{"formula": "cubic Ga₃PtSc₄(110) slab", "sg": "Im3̄m, #229", "xc": "DFT-r2SCAN", "specific surface energy [J/m^2]": 1.1}
{"formula": "tetragonal CuVTi(110) slab", "sg": "P4/nmm, #129", "xc": "DFT-r2SCAN", "specific surface energy [J/m^2]": 2.1}
{"formula": "tetragonal Al₄RhNi₃", "sg": "P4/mmm, #123", "xc": "DFT-r2SCAN", "phonon-limited resistivity at 300 K along the most conductive direction (r2SCAN) [μΩ-cm]": 7.24}
{"formula": "hexagonal Laves phase Fe₂Nb", "xc": "DFT-r2SCAN", "modulus of rigidity [GPa]": 94, "elastic modulus [GPa]": 238}